compound & space group & theory & heat of formation [eV/atom] \\
\hline
Sr₂MgIn₂N₄ & C2/c, no. 15 & DFT-r2SCAN & -0.51 \\